DFT-PBEsol gives Ba<sub>3</sub>MgO<sub>4</sub> in Pm-3m a transverse speed of sound in a polycrystal of 2.763 km/s and an elastic Debye temperature of 345.4 K.
DFT-PBEsol predicts that Ti<sub>3</sub>W<sub>5</sub> in Pmm2 has a bulk modulus of 233 GPa.